Simulation summary

## amorphous oxide of Ga and Zn in the atomic ratio 5:1, O atom (neighbours Ga at 1.84 Å (which has 3 O), Ga at 1.86 Å (4 O), Zn at 2.04 Å (5 O); 3.13 Å from the defect) at an O vacancy holding one H (charge 0; as H on metal; the missing O was bonded to 3 Ga; nearest metals Ga at 1.5 Å, Ga at 2.9 Å, Ga at 3.1 Å, Ga at 3.2 Å and Ga at 3.3 Å)
HSE06 on r2SCAN geometries results
remark: a learned potential made the glass; this form is never the stable one in HSE06
N_s↑ − N_s↓ in the atom's PAW sphere: 0.007 electrons
p-orbital spin population in the atom's PAW sphere: 0.065 electrons

## surface step TiI_ads → Ti_ads + I_ads on Al3Ti(110) (Al-terminated) with 5.7 Al(CH3) per nm² preadsorbed, in-plane cell area 1.4 nm²
r2SCAN+rVV10//rev-vdW-DF2 results
remark: this method puts whole depositions too far uphill; the layer rearranges into a lower form than its reference; the layer has a lower arrangement that the search missed; the search may have missed a lower arrangement of the layer
surface reaction energy ΔE, each adsorbate in its own cell: 0.21 eV

## monoclinic ZrO2, Pt_Zr defect, charge -1, spin 1/2, about C1 symmetry, nucleus: O with 3 Zr at 2.08 to 2.19 Å and 1 Pt at 2.29 Å, 2.29 Å from the atom with the most spin
HSE06 results
remark: this charge is never the stable one
principal component of A(¹⁷O) with the smallest absolute value: -79.2 MHz
intermediate-magnitude principal value of the ¹⁷O hyperfine tensor: -79.3 MHz
¹⁷O principal hyperfine coupling constant (largest in magnitude): -128 MHz
core spin-polarisation contribution to A_iso(¹⁷O): 12.5 MHz

## diamond cubic Si (Fd-3m), Ga on Si's site next to Te on Si's site, charge 0, spin 1/2, about C3v symmetry, nucleus: Si with 4 Si at 2.35 to 2.36 Å, 3.65 Å from the atom with the most spin, mean of 6 alike
r2SCAN on HSE06 geometries results
remark: the cell is far too small for this state; sensitive to the k-mesh; the isotropic part lacks core polarization
²⁹Si isotropic hyperfine coupling constant: -10.4 MHz
A_dip(²⁹Si) (A∥ = A_iso + 2A_dip): -0.52 MHz

## β-Si3N4(0001) with NH2 and NH coverages of 6.0 and 6.0 nm⁻², band of the rock of NH2 bonded to Si (4 modes per cell) at the reacting site after the step Mo(CO)6 → Mo(CO)5* + CO, in-plane cell area of 1.5 nm²
PBEsol results
remark: not checked against measurements; the product may have lower forms
per-cell infrared absorption intensity for light polarized normal to the surface: 19 km/mol

## clean In0.5Ga0.5As(110), C atom (bonded to 3 H and C) of intact adsorbed acetic acid, coverage = 0.69/nm2
HSE06 ΔSCF on r2SCAN+rVV10 geometries results
remark: not checked against measurements; the alloy is an ordered stand-in
ΔE_B(C 1s) relative to C coordinated by 3 H and one C in AcOH gas: -0.82 eV

## Sn(NMe2)4 adsorbed on a free monolayer of WS2, adsorbed without dissociation, 0.72/nm²
r2SCAN+rVV10 results
surface deformation energy: 0.00 eV
adsorbate deformation energy: 0.14 eV
interaction energy of the deformed adsorbate and surface: -0.86 eV
non-local van der Waals contribution to the adsorption energy: -0.65 eV

## HfO2 (Pca21), Ta on Hf's site, charge -2, spin 1/2, about C1 symmetry, nucleus: O with 1 Ta at 2.06 Å and 2 Hf at 2.12 to 2.13 Å, 2.06 Å from the atom with the most spin
HSE06 results
remark: this charge is never the stable one; the electron may be partly the host's own
principal component of A(¹⁷O) with the smallest absolute value: 3.46 MHz
intermediate-magnitude principal value of the ¹⁷O hyperfine tensor: 4.47 MHz
¹⁷O principal hyperfine coupling constant (largest in magnitude): -8.63 MHz
core spin-polarisation contribution to A_iso(¹⁷O): 2.22 MHz